## alpha-quartz silicon dioxide, complex formed by Zr at the Si position and B at the Si position (Zr(Si)–B(Si)), lowest-energy structure taken separately for each charge
DD-r²SCAN results
remark: not checked against measurements
trap level Et − Ev (0/-): 3.79 eV
dε(0/-1)/dP, referenced to the VBM: 29 meV/GPa
pressure coefficient of the depth of the (0/-1) charge transition level below the conduction band edge: 100 meV/GPa

## amorphous indium gallium oxide with an atomic In:Ga ratio of 1:1, O atom (bonded to 1 In and 2 Ga; 2.86 Å from the defect) at an O vacancy holding one H (charge +1; as H on metal; the missing O was bonded to 3 In and 1 Ga; nearest metals Ga at 1.9 Å, In at 2.3 Å, In at 2.6 Å, In at 2.7 Å and Ga at 3.6 Å)
HSE06 on r²SCAN geometries results
remark: such values missed their lab check; a learned potential made the glass
¹⁷O quadrupolar coupling constant C_Q: 5.29 MHz